Calculated properties

MnGe4Te5 [I4] by DFT-r2SCAN (remark: not the ground state) => net magnetic moment 0.5 μB/atom